We ran GGA-PBEsol on FePd3B4 (Pmm2, no. 25) and found that its formation energy per atom is -0.12 eV atom⁻¹.
We ran GGA-PBEsol on CoPt2Ni6 (C2/m, no. 12) and found that its formation energy per atom is -0.05 eV atom⁻¹.
When Ba2Pt2Au2BiAsP2 (P4mm, no. 99) is calculated with SOGGA11, the formation energy per atom is -0.75 eV atom⁻¹.
We ran PET-MAD-S 1.6 (machine-learned potential) on In2Ga2Al2PN5 (C2, no. 5) and found that its formation energy per atom is -0.61 eV atom⁻¹.
We ran GGA-PBEsol on BaPb5O6 (C2/m, no. 12) and found that its formation energy per atom is -1.29 eV atom⁻¹.
When Cu3InS6 (Cmmm, no. 65) is calculated with HSE06 hybrid DFT (remark: doubtful: it includes the strain energy of another functional's geometry), the formation energy per atom is 0.04 eV atom⁻¹.
When Ce2CuRuSi2 (P-4m2, no. 115) is calculated with r2SCAN meta-GGA (remark: doubtful: the cell isn't fully relaxed), the formation energy per atom is -0.60 eV atom⁻¹.
We ran r2SCAN meta-GGA on Fe6CoNi3 (P4mm, no. 99) (remark: doubtful: it includes the strain energy of another functional's geometry) and found that its formation energy per atom is -0.03 eV atom⁻¹.
When Sc3Zr3MnSb2 (P-62m, no. 189) is calculated with vdW-DF2 (remark: doubtful: it includes the strain energy of another functional's geometry), the formation energy per atom is -0.35 eV atom⁻¹.
When MgHg5SeTe5 (P3m1, no. 156) is calculated with DFT-LDA, the formation energy per atom is -0.25 eV atom⁻¹.
We ran r2SCAN+rVV10 on GaBN2 (Aem2) and found that its formation energy per atom is -0.77 eV atom⁻¹.
We ran GGA-PBEsol on B4NP2As (Pm, no. 6) and found that its formation energy per atom is -0.22 eV atom⁻¹.
We ran GGA-PBEsol on Fr3CuAg2Sb2 (C2/m, no. 12) and found that its formation energy per atom is -0.21 eV atom⁻¹.
We ran GGA-PBEsol on SnSi4O9 (C2, no. 5) and found that its formation energy per atom is -2.56 eV atom⁻¹.
When Zr3S2Te2Se2 (P1, no. 1) (ordered, space group P1, 53% unlike pairs) is calculated with r2SCAN+D3(BJ), the formation energy per atom is -1.49 eV atom⁻¹.
When PbSn2S3 (P-3m1, no. 164) is calculated with MACE-MPA-0 (machine-learned potential), the formation energy per atom is -0.45 eV atom⁻¹.
When Pd7Hg (Fm-3m) is calculated with PET-MAD-S 1.6 (machine-learned potential), the formation energy per atom is -0.06 eV atom⁻¹.
When AgBiTe2 (P4/mmm, no. 123) is calculated with RPA@r2SCAN (remark: doubtful: it includes the strain energy of another functional's geometry), the formation energy per atom is -0.04 eV atom⁻¹.
We ran GGA-PBEsol on CuIn3Bi3 (Fmm2) and found that its formation energy per atom is 0.10 eV atom⁻¹.
When TaMo2Te6 (C2/m, no. 12) is calculated with HSE06 hybrid DFT (remark: doubtful: it includes the strain energy of another functional's geometry), the formation energy per atom is -0.31 eV atom⁻¹.
We ran HSE06 hybrid DFT on Ti3Rh6In2Sn (Immm) and found that its formation energy per atom is -0.95 eV atom⁻¹.
When half-Heusler ErNiSb is calculated with PET-OMat-S (machine-learned potential), the formation energy per atom is -0.90 eV atom⁻¹.
We ran LAK on PdPt3Sn8 (Pm-3m) (remark: doubtful: it includes the strain energy of another functional's geometry) and found that its formation energy per atom is -0.29 eV atom⁻¹.
When HfTiMo2Si4 (Pmm2, no. 25) is calculated with r2SCAN meta-GGA, the formation energy per atom is -0.32 eV atom⁻¹.